initially bare Al(111), then modified (added O: 21.8 per nm²), recoil ejection of AlO from the surface, kick along the outward normal to the group AlO as a whole with ligands that it shared with its neighbours, which has 4 Al-Al, 3 Al-O and 2 O-Al bonds to the surface and whose Al lies 0.66 Å below the highest atom, 0.83 nm² cell at 0 K, one trajectory after a recoil of 15.28 eV by r²SCAN molecular dynamics -> largest force drawing AlO back toward the surface 5.23 eV/Å, Δz(AlO) at peak force 1.59 Å, polar ejection angle θ of AlO at the moment of escape 15 °, lateral kinetic energy of AlO as it clears the surface 0.09 eV, E_kin (rot. + vib.) of the outgoing AlO as it escapes the surface 0.34 eV, substrate kinetic energy as AlO escapes from the surface 1.77 eV
inward migration of boron at the Al/Ru-terminated (110) surface of RuAl, 1.3 B atoms/nm², from the lowest-energy site within 2.15 Å below the surface to the lowest-energy site at a depth of 2.15–4.3 Å by BEEF-vdW on rescaled rev-vdW-DF2 geometries (remark: not checked against measurements) -> overall barrier height excluding zero-point energy 1.33 eV
monoclinic HfO2, space group P21/c, with Ca on 6.25% and Nb on 12.5% of cation sites, unstressed, disorder represented by a single Hf26Nb4Ca2O64 quasirandom cell by DFT (PBEsol) (remark: not checked against measurements) -> theoretical VBM–CBM gap (counting any defect levels) 3.03 eV
gaseous MeN=CH2, name: N-methylmethanimine by binary-encounter-Bethe (BEB) theory on G0W0 levels//ωB97X-D3(BJ) (remark: not checked against measurements) -> total ionisation cross section σ_ion for 100 eV electrons 7.51 Å², total ionisation cross section σ_ion for 200 eV electrons 6.01 Å², total ionisation cross section σ_ion for 500 eV electrons 3.55 Å², total ionisation cross section σ_ion for 1000 eV electrons 2.15 Å²
vacuum-separated Hf0.5Zr0.5O2 (100) slab containing 6 cation planes and constructed from the antipolar orthorhombic structure (space group Pbca), (hkl) relative to a 10.0 Å × 5.2 Å × 5.1 Å cell, planes alternately Hf and Zr, 3 O → 2 N, 1 times per face per 27 Å² cell by r²SCAN+rVV10 (remark: not checked against measurements; the bare film is only metastable) -> ΔE_rxn for the bare film reacting with NH3 to release H2O, per 3 O exchanged for 2 N (negative = exothermic) 5.169 eV, ionization energy shift with respect to the bare film (referenced to the bulk band edge, average of both faces) -1.01 eV
beta-Ga2O3, zinc at the gallium position complexed with iron at the gallium position, charge -1, spin 5/2, on the Ga site with 4 O at a mean 1.84 Å and the Ga site with 6 O at a mean 2.00 Å, about C1 symmetry, nucleus: O with 1 Fe at 1.88 Å, 1 Ga at 1.89 Å and 1 Zn at 1.93 Å, 1.88 Å from the atom with the most spin by r²SCAN on HSE06 geometries -> C_Q(¹⁷O) 2.98 MHz, net unpaired spin inside the atomic Voronoi polyhedron 0.227 electrons
lateral Pt diffusion within the coincidence-lattice interface of Rh(111) on Ti-terminated TiN(111), 16:13 supercell match, relative rotation 13.9°, with the strain (-0.4% and -0.4%) applied to TiN by RPBE (remark: the same calculation in r2SCAN missed its lab check; an idealized interface; metastable, as the host can rebuild around the defect) -> activation energy for migration of the Pt–vacancy pair on Rh sites along [-101] 1.73 eV, activation energy for migration of the Pt–vacancy pair on Rh sites along [1-21] 1.73 eV
4H-SiC(000-1) with each top C singly capped by H, 9.2 H per nm² of which are replaced by Cl, reaction H(surface) + 1/2 Cl2(g) → Cl(surface) + 1/2 H2(g), surface unit cell of 0.98 nm² by HSE06//r²SCAN+rVV10 (remark: r2SCAN+rVV10 missed its lab check on metals; a rebuilt layer, which a real surface needn't reach; on the hexagonally stacked one of this polytype's two terraces) -> mean energy of reaction for building up this coverage from zero 0.26 eV